Calculated properties

DFT-HSE06 predicts that Mg4RhNi(110) surface [P4/mmm, No. 123] (thickness t = 6.6 Å) has a calculated bandgap energy of 0.00 eV.
DFT (LDA) gives VCr5(010) surface [Cmmm, No. 65] (thickness t = 12.0 Å) a calculated bandgap energy of 0.00 eV.
DFT-HSE06 predicts that YSc4(110) surface [I4/m, No. 87] (thickness t = 10.4 Å) has a calculated bandgap energy of 0.00 eV.
DFT-PBEsol gives Cu2HgSiS4(100) surface [I-42m, No. 121] (thickness t = 8.1 Å) a calculated bandgap energy of 0.00 eV.
DFT-PBEsol predicts that MoRu2Ni2 [I4mm] has a calculated bandgap energy of 0.00 eV.
DFT-HSE06 predicts that LaPd4Sn2(001) surface [P42/mnm, No. 136] (thickness t = 10.6 Å) has a calculated bandgap energy of 0.00 eV.
DFT-r2SCAN gives TaCoCuAl(110) surface [P4mm, No. 99] (thickness t = 9.9 Å) a calculated bandgap energy of 0.00 eV.
DD-RSH-CAM predicts that SrCaTi2F12 [R-3m, No. 166] has a calculated bandgap energy of 10.82 eV.
DFT-r2SCAN predicts that W2Co3Pt4 [C2/m] has a calculated bandgap energy of 0.00 eV.
optB88-vdW gives BaAg2(11-20) surface [P6/mmm, No. 191] (thickness t = 14.4 Å) a calculated bandgap energy of 0.00 eV.
r2SCAN+D3(BJ) predicts that an atomically thin sheet of V2CS2 [P-3m1, No. 164] (3-layer slab) has a calculated bandgap energy of 0.00 eV.
DFT-HSE06 gives Ta3AsP2(11-20) surface [P-6m2, No. 187] (thickness t = 8.3 Å) a calculated bandgap energy of 0.00 eV.
DFT (LDA) gives a (010) film of TiRh2 (about 12 Å thick, with Ta for the outermost Ti) a calculated bandgap energy of 0.00 eV.
BEEF-vdW gives La5AgIn4(110) surface [P4/mmm, No. 123] (thickness t = 7.8 Å) a calculated bandgap energy of 0.00 eV.
HSE12s gives Sr6SeTe5(010) surface [C2/m, No. 12] (thickness t = 13.9 Å) a calculated bandgap energy of 2.23 eV.
DFT-PBEsol gives V4W(10-11) surface [R-3m, No. 166] (thickness t = 10.6 Å) a calculated bandgap energy of 0.00 eV.
HISS gives SrTiSn3(11-20) surface [P63/mmc, No. 194] (thickness t = 6.9 Å) a calculated bandgap energy of 0.00 eV.
vdW-DF3-opt1 gives a (001) surface slab of Ta10Nb (~7 Å slab cut parallel to {510} of the cubic parent structure, with V occupying the outermost Ta sites) a calculated bandgap energy of 0.00 eV.
DFT-r2SCAN gives InAl4P3Sb2(11-20) surface [R3m, No. 160] (thickness t = 8.2 Å) a calculated bandgap energy of 1.25 eV.
DFT-HSE06 gives Li2RaSiS4(100) surface [I-42m, No. 121] (thickness t = 6.6 Å) a calculated bandgap energy of 3.73 eV.
DFT-HSE06 gives YIr4Ge6(001) surface [I-42m, No. 121] (thickness t = 8.9 Å) a calculated bandgap energy of 0.00 eV.
DFT-HSE06 gives Y2IrSi2(100) surface [P4/mbm, No. 127] (thickness t = 9.7 Å) a calculated bandgap energy of 0.00 eV.
HISS gives OsBiSe(001) surface [P21/c, No. 14] (thickness t = 12.0 Å) (remark: doubtful: the run may have ended in a false, metastable or unconverged electronic or spin state) a calculated bandgap energy of 0.00 eV.
DFT-PBEsol gives Rh2Pd(100) surface [I4/mmm, No. 139] (thickness t = 8.1 Å) a calculated bandgap energy of 0.00 eV.